First-principles data

Compound & Space group & System & Functional & Closest separation of the Cd atom pair [Å] \\
\hline
Ag16Cd2Na9 & C2/m & pair arrangement: intermediate & PBEsol & 4.036 \\